DFT results

crystal  symmetry  case  method  remark  result
O$_{2}$Ti  I4$_{1}$/amd  anatase, [010] shear on (001) under otherwise stress-free conditions  DFT-r2SCAN  past the first instability in r2SCAN  volume change (at 21% shear strain) -1.5 %; volume change (at 24.5% shear strain) -1.9 %; volume change (at 26.2% shear strain) -2.0 %; volume change (at 28% shear strain) -1.9 %
BP  F-43m  in tension along [111], other stresses relaxed  DFT-r2SCAN  -  volume change (at 1% tensile strain) 0.8 %; volume change (at 2.5% tensile strain) 2.1 %; volume change (at 5% tensile strain) 4.3 %; volume change (at 7.5% tensile strain) 6.6 %; volume change (at 10% tensile strain) 8.9 %; volume change (at 12.5% tensile strain) 11.3 %
NiGe  Pnma  MnP-type structure, axes b < a < c, in tension along [100], other stresses relaxed  DFT-r2SCAN  -  volume change (at 15% tensile strain) 1.7 %; volume change (at 17.5% tensile strain) 1.9 %; volume change (at 20% tensile strain) 2.2 %; volume change (at 22.5% tensile strain) 2.4 %; volume change (at 24% tensile strain) 2.5 %; volume change (at 25% tensile strain) 2.6 %
Cu  Fm-3m  ordered alloy with Cd on 1 of 16 Cu sites, neutral Cu15Cd cell of symmetry Im-3m, in tension along [110], other stresses relaxed  DFT-r2SCAN  -  volume change (at 1% tensile strain) 0.3 %; volume change (at 2.5% tensile strain) 0.7 %; volume change (at 5% tensile strain) 1.1 %; volume change (at 6.2% tensile strain) 1.3 %; volume change (at 7.5% tensile strain) 1.3 %; volume change (at 10% tensile strain) 1.2 %
CV  Fm$\bar{3}$m  tensile loading in the [111] direction, uniaxial stress state  DFT-r2SCAN  run without spin, though a magnetic state lies lower at the highest stress  volume change (at 1% tensile strain) 0.5 %; volume change (at 2.5% tensile strain) 1.4 %; volume change (at 5% tensile strain) 2.8 %; volume change (at 7.5% tensile strain) 4.3 %
AlRh  Pm$\bar{3}$m  tensile loading in the [100] direction, uniaxial stress state  DFT-r2SCAN  past the first instability in r2SCAN  volume change (at 42.5% tensile strain) 15.9 %; volume change (at 45% tensile strain) 17.3 %; volume change (at 47.5% tensile strain) 18.6 %; volume change (at 50% tensile strain) 19.9 %; volume change (at 52.5% tensile strain) 21.3 %; volume change (at 55% tensile strain) 22.6 %
Pd$_{2}$Si  P$\bar{6}$2m  Fe$_{2}$P-type, uniaxial tension along [0001], other stress components relaxed  DFT-r2SCAN  -  volume change (at 1% tensile strain) 0.2 %; volume change (at 2.5% tensile strain) 0.6 %; volume change (at 5% tensile strain) 1.2 %; volume change (at 7.5% tensile strain) 1.9 %; volume change (at 10% tensile strain) 2.8 %
CdS  F$\bar{4}$3m  tensile loading in the [100] direction, uniaxial stress state  DFT-r2SCAN  -  volume change (at 15% tensile strain) 1.9 %; volume change (at 17.5% tensile strain) 2.3 %; volume change (at 20% tensile strain) 2.8 %; volume change (at 22.5% tensile strain) 3.4 %